Calculations on neutral Si on the Al site (6-fold site) in sillimanite (Al₂O₅Si) (#62) (32 atoms per supercell, pure elements as reference) with LAK (remark: doubtful: it includes the strain energy of another functional's geometry) yield a formation energy E_f of 6.22 eV.

With r2SCAN, we obtain for a neutral vacant C site in C₂Cs₂Pt (#164) (30 atoms per supercell, pure elements as reference) a formation energy E_f of 4.10 eV.

Calculations on neutral Hf on the Ti site in CHf₂N₂Ti (#44) (30 atoms per supercell, pure elements as reference) with PET-MAD-S 1.6 (machine-learned potential) yield a formation energy E_f of 0.01 eV.

With PBE, we obtain for a neutral vacant N site (site 2 of 4) in α-silicon nitride (Si-rich limit, 28-atom supercell) (remark: doubtful: it includes the strain energy of another functional's geometry) a formation energy E_f of 3.54 eV.

Calculations on a neutral H interstitial in NbTi3O8 (Cmmm) (24-atom cell, from the pure elements) with BLYP (remark: doubtful: it includes the strain energy of another functional's geometry) yield a formation energy E_f of 0.98 eV.

With PBE, we obtain for a neutral Ga vacancy in InGaSb2 (Cm) (36-atom cell, from the pure elements) (remark: doubtful: it includes the strain energy of another functional's geometry) a formation energy E_f of 0.20 eV.

Calculations on a neutral Al vacancy in AlSe (C2/m) (36-atom cell, Se-rich) with r2SCAN+rVV10 (remark: doubtful: it includes the strain energy of another functional's geometry) yield a formation energy E_f of 1.13 eV.

Calculations on a neutral B self-interstitial in BGaP₂ (#156) (36 atoms per supercell, pure elements as reference) with PBE (remark: doubtful: it includes the strain energy of another functional's geometry) yield a formation energy E_f of 2.89 eV.

With SevenNet-0+D3(BJ) (machine-learned potential), we obtain for a neutral vacant O site (site 1 of 2) in Ge₂HfO₈Zr (#82) (24 atoms per supercell, pure elements as reference) a formation energy E_f of 4.18 eV.

With PBEsol, we obtain for a neutral vacant Ta site in tantalum pentoxide (#65) (Ta-rich limit, 28-atom supercell) a formation energy E_f of 13.55 eV.

Calculations on neutral Se on the Pt site in PtSeTe (#156) (27 atoms per supercell, pure elements as reference) with r2SCAN+rVV10 (remark: doubtful: it includes the strain energy of another functional's geometry) yield a formation energy E_f of 1.72 eV.

With PBEsol, we obtain for a neutral vacant Ca site in CaMgO₄ (#14) (24 atoms per supercell, pure elements as reference) a formation energy E_f of 7.86 eV.

With PBEsol, we obtain for a neutral Al interstitial in Ga3AlP2As2 (P3m1) (32-atom cell, from the pure elements) a formation energy E_f of 2.10 eV.

With WC, we obtain for a neutral S vacancy in a sheet of HfSSe (36-atom cell, from the pure elements) (remark: doubtful: it includes the strain energy of another functional's geometry) a formation energy E_f of 3.81 eV.

Calculations on a neutral vacant Hg site in cinnabar-type mercuric oxide (O-rich limit, 24-atom supercell) with LDA (remark: doubtful: it includes the strain energy of another functional's geometry) yield a formation energy E_f of 2.04 eV.

With PBE, we obtain for a neutral Ga interstitial in GaAlN2 (P3m1) (36-atom cell, from the pure elements) a formation energy E_f of 8.98 eV.